First-principles data

N (P-1), +1.5% uniaxial strain along [010], other dimensions held by GAM → electron effective mass m* 1.38 m_0
RbFeO6I (P312) by PBEsol+U+SOC → magnetic moment per atom 0.44 Bohr magnetons per atom
NiCuAsO (P4/nmm, No. 129) by PET-OMAD-S (machine-learned potential) → modulus of rigidity (Hill average) 12.61 GPa, VRH Young's modulus 36.02 GPa, elastic stiffness constant C11 143.4 GPa, elastic stiffness constant C12 67.87 GPa, elastic stiffness constant C13 65.48 GPa, elastic stiffness constant C33 91.72 GPa
BaPbAl4Se4Te4 (C222) by SCAN → heat of formation -0.95 eV per atom
LaIr2GaSi (I4mm, No. 107) by PET-OMat-S (machine-learned potential) (remark: without LO-TO splitting) → maximum zone-center phonon frequency (no LO-TO splitting) 365 cm⁻¹
Fe3Co4Ga (P4/mmm, No. 123) by PBEsol → mean atomic volume 11.1 Å³/atom
NpIr2Si2 (P4/nmm, No. 129) by PBEsol (remark: not the ground state) → lowest zone-center optical phonon frequency (negative if imaginary) 59.91 cm⁻¹
V5Re6Si (Cmmm) by BEEF-vdW → calculated electronic band gap 0.00 eV
LaCuO3 (R-3c) by r²SCAN → power reflection coefficient at 589 nm 43.45 %, n(589 nm) 1.219, extinction coefficient k at 589 nm 1.923, n(193 nm) 1.964, extinction coefficient k at 193 nm 1.051
InWN3 (Pmc2_1, No. 26), +1% (001) biaxial strain by PBEsol → mean atomic volume 12.4 Å³/atom
Ca2SnGeO6 (I4/m) by r²SCAN → lowest photon energy hν with α ≥ 10 μm⁻¹ 4.307 eV, power reflection coefficient at 589 nm 11.34 %, n(589 nm) 2.015, extinction coefficient k at 589 nm 0.000, n(193 nm) 2.292, extinction coefficient k at 193 nm 0.304
SrCaIrPtSn4 (Amm2), -1% biaxial strain in the (001) plane by BEEF-vdW → electronic DOS in a window of about ±0.2 eV centered on the Fermi energy 0.396 states/eV per atom
Ru5CoAl6 (Cmmm, No. 65) by r²SCAN → heat of formation -0.70 eV per atom
HfGaB4 (Immm) by r²SCAN → electronic DOS in a window of about ±0.2 eV centered on the Fermi energy 0.179 states/eV per atom
Re2SnS6 (P3m1, No. 156) by r2SCAN+D3(BJ) → heat of formation -0.31 eV per atom
C16H48Ge4Tl2P2 (P-1, No. 2) by r2SCAN+rVV10 → electron effective mass m* 0.54 m_0
K3Ag2AuAs2 (C2/m, No. 12), +2.4% biaxial strain parallel to (001), zero out-of-plane strain by PBEsol → hole effective mass (harmonic mean over directions) 0.516 m_0, energy relative to the unstrained structure 5.120 meV atom⁻¹, ⟨σ_∥⟩ (tension positive) 1.220 GPa
Li5RhO4 (C2/m) by MACE-MPA-0 (machine-learned potential) → modulus of rigidity (Hill average) 39.99 GPa, VRH Young's modulus 102.5 GPa, Poisson's ratio ν_H in the Hill approximation 0.281, speed of sound (longitudinal, polycrystalline) 6.417 km/s, isotropic aggregate V_S 3.540 km/s, Θ_D (elastic) 536.5 K
B7Bi3As2Sb2 (R3m, No. 160) by r²SCAN → hole effective mass (harmonic mean over directions) 0.176 m_0
MnAl6Sn2 (P-62m) by HSE06 → magnetic moment per atom 0.14 Bohr magnetons per atom
Ga2TeSe4 (I4/m, No. 87) by LDA → hole effective mass (harmonic mean over directions) 0.973 m_0
La4Pd3Rh (P-1, No. 2), ordering with P1 symmetry, 25% of pairs unlike by HSE06 (remark: doubtful: it includes the strain energy of another functional's geometry) → heat of formation -0.95 eV per atom
WNiCoCu (F-43m) by PBEsol+SOC (remark: doubtful) → magnetic moment per atom 0.14 Bohr magnetons per atom
Y2Mn3FeSi4 (P-4m2, No. 115) by PET-OMat-S (machine-learned potential) → modulus of rigidity (Hill average) 70.87 GPa, VRH Young's modulus 179.3 GPa, elastic stiffness constant C11 194.7 GPa, elastic stiffness constant C12 94.39 GPa, elastic stiffness constant C13 91.57 GPa, elastic stiffness constant C33 199.2 GPa
MnTe (P4_2/mnm, No. 136) by PBEsol+SOC (remark: not the ground state) → magnetic moment per atom 2.49 Bohr magnetons per atom
Lu4Co2NiZn (R-3m) by PBEsol → elastic stiffness constant C33 166.8 GPa, elastic stiffness constant C44 48.61 GPa, Poisson's ratio ν_H in the Hill approximation 0.301, speed of sound (longitudinal, polycrystalline) 3.855 km/s, isotropic aggregate V_S 2.055 km/s, Θ_D (elastic) 263.6 K
Pr2S2Te (I4/mmm) by PBEsol → maximum local spin moment 1.936 μ_B
CuInSnTe4 (I-4, No. 82) by MACE-MPA-0 (machine-learned potential) (remark: without LO-TO splitting) → maximum zone-center phonon frequency (no LO-TO splitting) 170 cm⁻¹
Cr6NiPt (Pm-3) by PET-OMat-S (machine-learned potential) → mean atomic volume 12.1 Å³/atom
BaPbTa2Se6 (P4/mmm, No. 123) by r²SCAN → mean atomic volume 26.1 Å³/atom
Hf2MnFe3 (R-3m, No. 166) by r²SCAN → magnetic moment per atom 1.20 Bohr magnetons per atom
HgZn4S3Se2 (Imm2) by PBEsol → hole effective mass (harmonic mean over directions) 0.245 m_0